DFT results

1. MgLaCuGa (space group F-43m, No. 216): DFT (PBEsol) near-Fermi-level density of states (DOS, window half-width ≈ 0.4 eV) 0.437 states/eV per atom
2. CaMg3Zn8 (space group Cm, No. 8), neutral Zn vacancy defect (site 3 of 4), 36 atoms per supercell: HSE06 hybrid DFT near-Fermi-level density of states (DOS, window half-width ≈ 0.4 eV) 0.261 states/eV per atom